At the the study of doping limits (r2SCAN+rVV10, against HSE06's band edges) level, CuScTe2 (copper scandium telluride) (C2/m, monoclinic) shows a n-type doping limit below the conduction-band bottom of 0.718 eV and a p-type doping limit above the valence-band top of -0.55 eV.
According to r2SCAN+rVV10, against HSE06's band edges, Sb on Te's site in Mg3HgTe4 (P-43m) has a defect's deepest level, from the nearer band edge of 0.90 eV, a defect's acceptor level, above the valence-band top of 0.90 eV, a defect's classical barrier to capture of 0.36 eV and a peak energy of the acceptor's emission of 0.72 eV.
At the r2SCAN level, SrAu2Ga2 (P4/nmm) shows a magnetic moment of 0.00 μB per atom.
According to r2SCAN+rVV10, ordered Mg0.75Zn0.25Te (P-4m2, tetragonal) has a formation energy of -0.89 eV per atom.